* the gas-phase oxidative addition RuCl4 + N2H4 → Ru(NH2)2Cl4: ωB97M-V//ωB97X-D3(BJ) (remark: this method missed its lab check on transition metals' reaction enthalpies; a ground state's spin is unsure; spin-contaminated; a species has a lower, rearranged form; the path may end in a higher isomer of the product) ΔH_rxn at 298 K 3.7 kJ mol⁻¹, reaction Gibbs energy ΔrG at 100 °C and 1 bar 58.8 kJ mol⁻¹, reaction Gibbs energy ΔrG at 200 °C and 1 bar 72.4 kJ mol⁻¹, reaction Gibbs energy ΔrG at 300 °C and 1 bar 85.4 kJ mol⁻¹, reaction Gibbs energy ΔrG at 400 °C and 1 bar 97.9 kJ mol⁻¹
* protolytic elimination of CH4 from W(CH3)4(NH2)2 + NH3 to form W(CH3)3(NH2)3 in the gas phase: PBE0-D3(BJ)//ωB97X-D3(BJ) (remark: the same calculation in ωB97M-V missed its lab check on transition metals' reaction enthalpies) ΔH_rxn at 298 K -97.6 kJ mol⁻¹
* exchange reaction HfCl4(g) + GeH4(g) → HfHCl3(g) + GeH3Cl(g): CCSD(T)//ωB97X-D3(BJ) (remark: not checked against measurements) ΔH_rxn at 298 K 137.2 kJ mol⁻¹
* the gas-phase addition Ta((CH3)3CN)(N(CH3)2)3 + BCl3 → Ta(BCl2NC(CH3)3)(N(CH3)2)3Cl: PBE0-D3(BJ)//ωB97X-D3(BJ) (remark: not checked against measurements; a species has a lower, rearranged form) ΔH_rxn at 298 K -170.3 kJ mol⁻¹
* gas-phase abstraction reaction of Br atoms with AlH(CH3)2 to give Al(CH3)2 and HBr: r2SCAN-D4//ωB97X-D3(BJ) ΔH_rxn at 298 K -24.1 kJ mol⁻¹
* the gas-phase abstraction Rh(EtCp)(cod) + H → Rh(cyclo[C(CHCH3)CHCHCHCH])(cod) + H2, cod: 1,5-cyclooctadiene: PBE0-D3(BJ)//ωB97X-D3(BJ) (remark: the same calculation in ωB97M-V missed its lab check on transition metals' reaction enthalpies) ΔH_rxn at 298 K -62.1 kJ mol⁻¹
* bimolecular oxidative-addition reaction between RuCl2(CO)2(g) and SiH2Cl2(g) producing Ru(SiH2Cl)Cl3(CO)2(g): ωB97M-V//ωB97X-D3(BJ) (ωB97X-V for some structures) (remark: this method missed its lab check on transition metals' reaction enthalpies; a species has a lower, rearranged form; a species is a high-lying triplet, not what would really form) ΔH_rxn at 298 K 135.0 kJ mol⁻¹, reaction Gibbs energy ΔrG at 100 °C and 1 bar 186.4 kJ mol⁻¹, reaction Gibbs energy ΔrG at 200 °C and 1 bar 200.9 kJ mol⁻¹, reaction Gibbs energy ΔrG at 300 °C and 1 bar 215.3 kJ mol⁻¹, reaction Gibbs energy ΔrG at 400 °C and 1 bar 229.6 kJ mol⁻¹
* gas-phase abstraction by OH from the copper aminoalkoxide Cu(dmap)2, yielding Cu(CH3N(CH3)CH2C(CH3)O)(dmap) and H2O, dmap: 1-dimethylamino-2-propoxide: r2SCAN-D4//ωB97X-D3(BJ) (remark: the same calculation in ωB97M-V missed its lab check on transition metals' reaction enthalpies) ΔH_rxn at 298 K -179.4 kJ mol⁻¹
* the gas-phase protolysis Rh(hfac)(CO)2 + HCl → RhCl(CO)2 + Hhfac, Hhfac: hexafluoroacetylacetone (enol), hfac: hexafluoroacetylacetonate: PBE0-D3(BJ)//ωB97X-D3(BJ) (remark: the same calculation in ωB97M-V missed its lab check on transition metals' reaction enthalpies) ΔH_rxn at 298 K 76.3 kJ mol⁻¹
* gas-phase oxidative addition TaHCp2 + N2H4 → TaH(NH2)2Cp2: PW6B95-D3(BJ)//ωB97X-D3(BJ) (remark: the same calculation in ωB97M-V missed its lab check on transition metals' reaction enthalpies; strong spin-orbit coupling is left out) ΔH_rxn at 298 K -262.3 kJ mol⁻¹
* gas-phase reaction of the rhodium amidinate complex Rh(Me-amd)(CO)2 with atomic fluorine to form Rh(CH3NC(CH3)NCH2)(CO)2 and HF, Me-amd: N,N'-dimethylacetamidinate: PW6B95-D3(BJ)//ωB97X-D3(BJ) (remark: the same calculation in ωB97M-V missed its lab check on transition metals' reaction enthalpies) ΔH_rxn at 298 K -209.1 kJ mol⁻¹
* insertion channel of the gas-phase SiF2 + SiCl(CH3)3 reaction leading to CH3Si(CH3)2SiClF2: ωB97M-V//ωB97X-D3(BJ) ΔH_rxn at 298 K -106.7 kJ mol⁻¹, reaction Gibbs energy ΔrG at 100 °C and 1 bar -46.8 kJ mol⁻¹, reaction Gibbs energy ΔrG at 200 °C and 1 bar -29.9 kJ mol⁻¹, reaction Gibbs energy ΔrG at 300 °C and 1 bar -13.1 kJ mol⁻¹, reaction Gibbs energy ΔrG at 400 °C and 1 bar 3.7 kJ mol⁻¹
* gas-phase reaction Cu(Me-amd) + H → Cu(CH3NC(CH2)NCH3) + H2, Me-amd: N,N'-dimethylacetamidinate: PBE0-D3(BJ)//ωB97X-D3(BJ) (remark: the same calculation in ωB97M-V missed its lab check on transition metals' reaction enthalpies) ΔH_rxn at 298 K -26.5 kJ mol⁻¹
* insertion channel of the gas-phase SiHCl + B(CH3)3 reaction leading to CH3B(CH3)SiHClCH3: ωB97M-V//ωB97X-D3(BJ) ΔH_rxn at 298 K -161.6 kJ mol⁻¹, reaction Gibbs energy ΔrG at 100 °C and 1 bar -103.7 kJ mol⁻¹, reaction Gibbs energy ΔrG at 200 °C and 1 bar -88.3 kJ mol⁻¹, reaction Gibbs energy ΔrG at 300 °C and 1 bar -73.3 kJ mol⁻¹, reaction Gibbs energy ΔrG at 400 °C and 1 bar -58.4 kJ mol⁻¹
* protolytic elimination of HF from WOFI3 + HI to form WOI4 in the gas phase: r2SCAN-D4//ωB97X-D3(BJ) (remark: the same calculation in ωB97M-V missed its lab check on transition metals' reaction enthalpies) ΔH_rxn at 298 K 35.7 kJ mol⁻¹
* gas-phase reaction Mo(N(CH3)2)4 + SiH(NH2)3 → MoH(N(CH3)2)3 + Si(NH2)3(N(CH3)2), second reactant: a molecular model of a hydride on nitride; surface modeled: silicon nitride: PBE0-D3(BJ)//ωB97X-D3(BJ) (remark: not checked against measurements) ΔH_rxn at 298 K 6.6 kJ mol⁻¹
* reaction AlCl3(g) + Si2Cl6(g) → Al(SiCl3)Cl2(g) + SiCl4(g): ωB97M-V//ωB97X-D3(BJ) (remark: not checked against measurements) ΔH_rxn at 298 K 54.8 kJ mol⁻¹, reaction Gibbs energy ΔrG at 100 °C and 1 bar 51.2 kJ mol⁻¹, reaction Gibbs energy ΔrG at 200 °C and 1 bar 50.2 kJ mol⁻¹, reaction Gibbs energy ΔrG at 300 °C and 1 bar 49.2 kJ mol⁻¹, reaction Gibbs energy ΔrG at 400 °C and 1 bar 48.2 kJ mol⁻¹
* gas-phase abstraction Sc(N(CH3)2)3 + H → Sc(CH3NCH2)(N(CH3)2)2 + H2: PW6B95-D3(BJ)//ωB97X-D3(BJ) (remark: the same calculation in ωB97M-V missed its lab check on transition metals' reaction enthalpies) ΔH_rxn at 298 K -99.8 kJ mol⁻¹
* the gas-phase silylation MoH2(EtCp)2 + SiH4 → MoH(EtCp)2(SiH3) + H2: PBE0-D3(BJ)//ωB97X-D3(BJ) (remark: not checked against measurements) ΔH_rxn at 298 K -36.3 kJ mol⁻¹
* the gas-phase oxidative addition Ru(acac)2(CO) + N2H4 → Ru(acac)2(NH2)2(CO), acac: acetylacetonate: r2SCAN-D4//ωB97X-D3(BJ) (remark: the same calculation in ωB97M-V missed its lab check on transition metals' reaction enthalpies; a species has a lower, rearranged form) ΔH_rxn at 298 K -63.0 kJ mol⁻¹
* the gas-phase abstraction MoI4 + CH3 → MoI3 + CH3I: r2SCAN-D4//ωB97X-D3(BJ) (remark: the same calculation in ωB97M-V missed its lab check on transition metals' reaction enthalpies) ΔH_rxn at 298 K 15.1 kJ mol⁻¹
* exchange reaction ScCl3(g) + Ga(CH3)3(g) → Sc(CH3)Cl2(g) + Ga(CH3)2Cl(g): CCSD(T)//ωB97X-D3(BJ) (remark: not checked against measurements) ΔH_rxn at 298 K 71.9 kJ mol⁻¹
* the gas-phase addition MoO2(acac)2 + BH3 → MoH(O)(BH2O)(acac)2, acac: acetylacetonate: ωB97M-V//ωB97X-D3(BJ) (remark: not checked against measurements) ΔH_rxn at 298 K -68.3 kJ mol⁻¹, reaction Gibbs energy ΔrG at 100 °C and 1 bar -13.7 kJ mol⁻¹, reaction Gibbs energy ΔrG at 200 °C and 1 bar 1.3 kJ mol⁻¹, reaction Gibbs energy ΔrG at 300 °C and 1 bar 16.3 kJ mol⁻¹, reaction Gibbs energy ΔrG at 400 °C and 1 bar 31.1 kJ mol⁻¹
* gas-phase abstraction Ir(acac)(cod) + CH3 → Ir(CH3C(O)CHC(CH2)O)(cod) + CH4, acac: acetylacetonate, cod: 1,5-cyclooctadiene: r2SCAN-D4//ωB97X-D3(BJ) (remark: the same calculation in ωB97M-V missed its lab check on transition metals' reaction enthalpies) ΔH_rxn at 298 K -50.3 kJ mol⁻¹
* gas-phase ligand exchange MoO2(acac)2 + Zn(C2H5)2 → MoO2(C2H5)(acac) + Zn(C2H5)(acac), acac: acetylacetonate: r2SCAN-D4//ωB97X-D3(BJ) (remark: not checked against measurements) ΔH_rxn at 298 K -21.9 kJ mol⁻¹
* vapor-phase exchange reaction [Zr(N(CH3)2)4] + AlH3 → [ZrH(N(CH3)2)3] + AlH2(N(CH3)2): r2SCAN-D4//ωB97X-D3(BJ) (remark: not checked against measurements) ΔH_rxn at 298 K -6.9 kJ mol⁻¹
* protolytic elimination of CH3CHCH2 from Ni(CH2CHCH2)2 + CH3CH2OH to form Ni(CH2CHCH2)(CH3CH2O) in the gas phase: r2SCAN-D4//ωB97X-D3(BJ) (remark: the same calculation in ωB97M-V missed its lab check on transition metals' reaction enthalpies) ΔH_rxn at 298 K 59.7 kJ mol⁻¹
* exchange reaction TiH3F(g) + BH3(g) → TiH4(g) + BH2F(g): PBE0-D3(BJ)//ωB97X-D3(BJ) (remark: not checked against measurements) ΔH_rxn at 298 K 96.2 kJ mol⁻¹
* protolytic elimination of HBr from WBr3I2 + HI to form WBr2I3 in the gas phase: PBE0-D3(BJ)//ωB97X-D3(BJ) (remark: the same calculation in ωB97M-V missed its lab check on transition metals' reaction enthalpies; strong spin-orbit coupling is left out) ΔH_rxn at 298 K 4.2 kJ mol⁻¹
* the gas-phase ligand exchange Al(CH3)2Cl + BCl3 → Al(CH3)Cl2 + BCl2CH3: PW6B95-D3(BJ)//ωB97X-D3(BJ) (remark: not checked against measurements) ΔH_rxn at 298 K -95.4 kJ mol⁻¹
* protolytic elimination of H2 from RhH(PF3)4 + HCl to form RhCl(PF3)4 in the gas phase: r2SCAN-D4//ωB97X-D3(BJ) (remark: the same calculation in ωB97M-V missed its lab check on transition metals' reaction enthalpies) ΔH_rxn at 298 K 4.1 kJ mol⁻¹
* gas-phase ligand exchange PtH(CH3)2Cp + BH3 → PtH2(CH3)Cp + BH2CH3: PW6B95-D3(BJ)//ωB97X-D3(BJ) (remark: not checked against measurements) ΔH_rxn at 298 K -76.9 kJ mol⁻¹